compound	symmetry	case	method	remark	result
low quartz (SiO2)	-	N_O-N_O	r2SCAN	the host may rearrange around N_O–N_O(+2)	transition level ε(+/2+) measured from the VBM 0.01 eV
o-HfO2	Pca2_1, no. 29	Mg_Hf-Ta_Hf	HSE06	the host may rearrange around Mg_Hf–Ta_Hf(+2); the host may rearrange around Mg_Hf–Ta_Hf(+1); a lower state of Mg_Hf–Ta_Hf(+2) may be missing	transition level ε(+/2+) measured from the VBM 0.62 eV; transition level ε(+/2+) measured down from the CBM 5.47 eV
AlNb0.35Ta0.65O4	C2/m	random alloy	r2SCAN	-	mixing energy 0.3 meV atom⁻¹; regular-solution interaction parameter 0.007 eV per shared site; ρ 5.68 g/cc; relative volume of mixing ΔV_mix/V_Vegard 0.0 %
MgZn2O3	Imm2	Mg vacancy	r2SCAN with HSE06 band edges	further charges may be stable	number of unpaired spins in charge state +2 2; number of unpaired spins in charge state -1 1; number of unpaired spins in charge state -2 0.00